a-SiO2 slab with 4.1 surface OH per nm², reaction [C11H19O2]* + MoCl5 → Cl* + [C11H19O2]MoCl4 at a full inhibitor layer of 2,2,6,6-tetramethyl-3,5-heptanedione (enol) (bound by Hthd + OH* → C11H19O2* + H2O; 1.4 per nm²), supercell area of 1.45 nm² by HSE06-D3(BJ)//r²SCAN+rVV10 (remark: not checked against measurements; from a constrained structure, not a true saddle; one patch of a glass that a learned potential made; the reference layer relaxed to a lower form; the slab has a lower form) => energy of the transition state with respect to the separated reactants 3.29 eV, ΔE‡ (from the adsorbed state) 4.10 eV
H-free amorphous silicon oxycarbide with 9 at.% C (Si42C10O64 model), reaction Si-O + H2O → Si-OH + H-O of one molecule with one Si-O bond, one 1.68 Å bond screened for low saddle-point and product energies, nearest neighbours 3 O plus 1 C for the attacked Si and 2 Si for the leaving O, whose bond angle is 125° by r²SCAN+rVV10 (remark: barely checked against measurements; the glass is a bond-switching model; probably about 0.2 eV too low, to judge by coupled cluster on molecules) => barrier height ΔE‡ relative to the infinitely separated molecule and glass -0.21 eV, activation energy Ea from the lowest-energy pre-reaction state at the bond 0.34 eV
amorphous Si3N4 with surface densities of 4.3 NH2 and 4.3 NH per nm², reaction RuO4 → RuO4* (in which the surface's Si-N bond parts) at a full inhibitor layer of HCOOH (bound by HCOOH + NH2* → CHO2* + NH3; 4.3 per nm²), less one molecule per cell,, supercell area of 1.16 nm² by rev-vdW-DF2//r²SCAN+rVV10 (remark: not checked against measurements; a higher saddle may lie on the way; from a constrained structure, not a true saddle; its edge-sharing tetrahedra may be unusually reactive; one patch of a glass that a learned potential made; the slab has a lower form) => energy of the transition state with respect to the separated reactants 2.05 eV, ΔE‡ (from the adsorbed state) 2.57 eV, shift of the transition-state energy by the inhibitor, inhibited less uninhibited surface, each at its best site 1.73 eV
pristine (100) surface of TiN, reaction SiPh(OMe)3 → C9H13O3Si* + H* (by C-H scission, with the H going to the surface's N; SiPh(OMe)3 = trimethoxy(phenyl)silane), supercell area of 1.16 nm² by rev-vdW-DF2//r²SCAN+rVV10 (remark: r2SCAN+rVV10 missed its lab check on barriers) => energy of the transition state with respect to the separated reactants -0.68 eV
clean Mo(110), reaction [CHO2]* + Mo(CO)6 → [CHO2]Mo(CO)5* + CO at a full inhibitor layer of HCOOH (bound by HCOOH → CHO2* + ½ H2; 7.2 per nm²), supercell area of 1.54 nm² by optB88-vdW//r²SCAN+rVV10 (remark: not checked against measurements) => energy of the transition state with respect to the separated reactants 1.15 eV, ΔE‡ (from the adsorbed state) 1.63 eV, energy change of reaction from isolated reactants to adsorbed products 0.66 eV, reaction energy between isolated reactants and isolated products 0.68 eV
Si-rich a-SiN:H with 13 at.% H (Si52N56H16 model), reaction Si-Si + H2O → Si-OH + H-Si of one molecule with one Si-Si bond, representative site, bond length 2.34 Å, first shell of attacked Si: 3 N + 1 Si, first shell of leaving Si: 2 N + 2 Si at 98°, 118°, 121° to the bond by PBE0-D3(BJ) on r²SCAN+rVV10 geometries (remark: barely checked against measurements; the glass is a bond-switching model; probably about 0.2 eV too low, to judge by coupled cluster on molecules; leaves out any barrier to the bond's final parting) => barrier height ΔE‡ relative to the infinitely separated molecule and glass 1.70 eV, activation energy Ea from the lowest-energy pre-reaction state at the bond 1.08 eV
native cobalt oxide, modelled as wurtzite CoO(0001) with 5.7 bridging OH/nm², reaction HfCl4 → HfCl4* (between the inhibitors) at a full inhibitor layer of aniline (bound by aniline + OH* → C6H6N* + H2O; 3.6 per nm²), supercell area of 1.40 nm² by HSE06-D3(BJ)//r²SCAN+rVV10 (remark: not checked against measurements; a lower path may exist; the top may be a constrained point on the way into the layer) => energy of the transition state with respect to the separated reactants -0.82 eV, ΔE‡ (from the adsorbed state) 1.85 eV
amorphous TiO2 with 4.1 OH per nm², reaction [C2H3O2]* + TiCl4 → Cl* + [C2H3O2]TiCl3* at a full inhibitor layer of acetic acid (bound by AcOH + OH* → C2H3O2* + H2O; 4.1 per nm²), less one molecule per cell,, 1.46 nm² cell by HSE06-D3(BJ)//r²SCAN+rVV10 (remark: not checked against measurements; one patch of a glass that a learned potential made) => energy of the transition state with respect to the separated reactants 0.21 eV, ΔE‡ (from the adsorbed state) 1.18 eV, energy change of reaction from isolated reactants to adsorbed products -0.79 eV
organosilicate glass (SiCOH) with two methyl groups to three Si (modelled as Si27C18O45H54), reaction Si-O + CH3OH → Si-OCH3 + H-O of one molecule with one Si-O bond, at one 1.62 Å bond picked as typical, with the attacked Si bonded to 3 O and 1 C, and the leaving O to 2 Si at an angle of 150° to the bond by rev-vdW-DF2 on r²SCAN+rVV10 geometries (remark: barely checked against measurements; the glass is a bond-switching model; probably about 0.2 eV too low, to judge by coupled cluster on molecules) => barrier height ΔE‡ relative to the infinitely separated molecule and glass 1.28 eV, activation energy Ea from the lowest-energy pre-reaction state at the bond 1.63 eV
bare Ru(0001), reaction [C6H13S]* + HfCp(NMe2)3 → NMe2* + [C6H13S]Hf(C5H5)(NMe2)2 (HfCp(NMe2)3 = (cyclopentadienyl)tris(dimethylamido)hafnium) at a full inhibitor layer of hexanethiol (bound by HexSH → C6H13S* + ½ H2; 5.7 per nm²), less one molecule per cell,, 1.57 nm² cell by rev-vdW-DF2//r²SCAN+rVV10 (remark: not checked against measurements; from a constrained structure, not a true saddle) => energy of the transition state with respect to the separated reactants 5.77 eV, ΔE‡ (from the adsorbed state) 6.42 eV
a-HfO2 slab with 6.7 surface OH per nm², reaction HfCl4 → HfCl3* + Cl* at a full inhibitor layer of 2,2,6,6-tetramethyl-3,5-heptanedione (enol) (bound by Hthd + OH* → C11H19O2* + H2O; 1.7 per nm²), less one molecule per cell,, supercell area of 1.19 nm² by optB88-vdW//r²SCAN+rVV10 (remark: not checked against measurements; one patch of a glass that a learned potential made) => energy of the transition state with respect to the separated reactants -2.22 eV, ΔE‡ (from the adsorbed state) 0.27 eV, shift of the transition-state energy by the inhibitor, inhibited less uninhibited surface, each at its best site -0.22 eV, energy change of reaction from isolated reactants to adsorbed products -2.75 eV
amorphous SiOCN with 11% H (modelled as Si40O40N18C10H14), reaction Si-O + NH3 → Si-NH2 + H-O of one molecule with one Si-O bond, lowest found in a search over such bonds by r²SCAN on r²SCAN+rVV10 geometries (remark: barely checked against measurements; the glass is a bond-switching model; probably about 0.2 eV too low, to judge by coupled cluster on molecules) => barrier height ΔE‡ relative to the infinitely separated molecule and glass 0.52 eV
clean W(110), reaction HfCp(NMe2)3 → C11H22HfN3* + H* (by C-H scission; HfCp(NMe2)3 = (cyclopentadienyl)tris(dimethylamido)hafnium) at a full inhibitor layer of (dimethylamino)trimethylsilane (bound by SiMe3(NMe2) → SiC5H14N* + ½ H2; 2.0 per nm²), less one molecule per cell,, supercell area of 1.48 nm² by r²SCAN+rVV10 (remark: not checked against measurements; an unconfirmed saddle) => energy of the transition state with respect to the separated reactants -1.45 eV, ΔE‡ (from the adsorbed state) 0.74 eV, shift of the transition-state energy by the inhibitor, inhibited less uninhibited surface, each at its best site 1.76 eV
hydrogenated amorphous silicon carbide (SiC:H) with 42% H (modelled as Si40C44H60), reaction Si-H + HF → Si-F + H2 of one molecule with one Si-H bond, at one 1.49 Å bond picked for a low transition state, with the attacked Si bonded to H at 1.49, C at 1.85, C at 1.93 and C at 1.97 Å, and the leaving H to 1 Si by PBE0-D3(BJ) on r²SCAN+rVV10 geometries (remark: barely checked against measurements; the glass is a bond-switching model; probably about 0.2 eV too low, to judge by coupled cluster on molecules) => barrier height ΔE‡ relative to the infinitely separated molecule and glass 1.04 eV, activation energy Ea from the lowest-energy pre-reaction state at the bond 1.28 eV
amorphous Al2O3 with 7.2 OH per nm², reaction MoCl5 → MoCl4* + Cl* (with one of the surface's O pulled off it and onto the Mo in the product's settled form, so that the unit has no bond to the surface), 1.11 nm² cell by HSE06-D3(BJ)//r²SCAN+rVV10 (remark: r2SCAN+rVV10 missed its lab check on barriers; a higher saddle may lie on the way; one patch of a glass that a learned potential made; other bonds change too; the slab has a lower form) => energy of the transition state with respect to the separated reactants -1.96 eV
hydroxylated monoclinic ZrO2(-111), with 4.5 bridging OH per nm², reaction O-[C3H9Si]* + MoCl5 → O-MoCl4* + [C3H9Si]Cl at a full inhibitor layer of (dimethylamino)trimethylsilane (bound by SiMe3(NMe2) + H* → SiC3H9* + C2H7N; 3.0 per nm²), less one molecule per cell,, 1.33 nm² cell by r²SCAN+rVV10 (remark: not checked against measurements; an unconfirmed saddle; other bonds change too) => energy of the transition state with respect to the separated reactants -0.76 eV, ΔE‡ (from the adsorbed state) 1.19 eV
clean Co(0001), reaction CoCp2 → C10H9Co* + H* (by C-H scission; CoCp2 = bis(cyclopentadienyl)cobalt) at a full inhibitor layer of bis(dimethylamino)dimethylsilane (bound by SiMe2(NMe2)2 → SiC6H17N2* + ½ H2; 0.7 per nm²), supercell area of 1.47 nm² by optB88-vdW//r²SCAN+rVV10 (remark: not checked against measurements; its electronic state is in doubt) => energy of the transition state with respect to the separated reactants -0.95 eV, ΔE‡ (from the adsorbed state) 0.24 eV, shift of the transition-state energy by the inhibitor, inhibited less uninhibited surface, each at its best site 0.07 eV
Si2N2O glass, reaction Si-N + H2O → Si-OH + H-N of one molecule with one Si-N bond, averaged over 3 representative bonds by rev-vdW-DF2 on r²SCAN+rVV10 geometries (remark: barely checked against measurements; a learned potential made the glass; probably about 0.2 eV too low, to judge by coupled cluster on molecules; at some sites the attacked bond doesn't fully break) => barrier height ΔE‡ relative to the infinitely separated molecule and glass 2.40 eV
disordered RuO2 on Ru(0001) with an OH density of 3.8 nm⁻² (ruthenium native-oxide model), reaction RuO4 → RuO3* + O*, supercell area of 1.57 nm² by optB88-vdW//r²SCAN+rVV10 (remark: r2SCAN+rVV10 missed its lab check on barriers; its electronic state is in doubt; one patch of a glass that a learned potential made) => energy of the transition state with respect to the separated reactants -1.20 eV
clean Pt(111), reaction Mo(PhEt)2 → C16H19Mo* + H* (by C-H scission; Mo(PhEt)2 = bis(ethylbenzene)molybdenum), supercell area of 1.07 nm² by optB88-vdW//r²SCAN+rVV10 (remark: r2SCAN+rVV10 missed its lab check on barriers; a structure isn't fully relaxed; crowded by its periodic images; its electronic state is in doubt) => energy of the transition state with respect to the separated reactants -1.87 eV
F-doped silicon oxide (SiOF) with 7 at.% F (amorphous Si36F8O68 model), reaction Si-O + HF → Si-F + H-O of one molecule with one Si-O bond, scission of a representative 1.62 Å bond, with 4 O around the attacked silicon and 2 Si subtending 142° at the leaving oxygen by r²SCAN on r²SCAN+rVV10 geometries (remark: barely checked against measurements; the glass is a bond-switching model; probably about 0.2 eV too low, to judge by coupled cluster on molecules) => barrier height ΔE‡ relative to the infinitely separated molecule and glass 1.07 eV, activation energy Ea from the lowest-energy pre-reaction state at the bond 1.44 eV
Si40O70 model of amorphous SiOₓ with x = 1.75, reaction Si-O + HF → Si-F + H-O of one molecule with one Si-O bond, averaged over 3 representative bonds by r²SCAN on r²SCAN+rVV10 geometries (remark: barely checked against measurements; the glass is a bond-switching model; probably about 0.2 eV too low, to judge by coupled cluster on molecules; at some sites the attacked bond doesn't fully break; at some sites a higher saddle may lie on the way) => barrier height ΔE‡ relative to the infinitely separated molecule and glass 1.15 eV, activation energy Ea from the lowest-energy pre-reaction state at the bond 1.47 eV